DFT results

1. K₂ZnGeCl₆ (R3, No. 146), (101̄0) biaxial strain, ε = -1.5%: PBEsol frequency of the lowest Γ-point optical mode (negative values denote imaginary frequencies) 36.61 cm⁻¹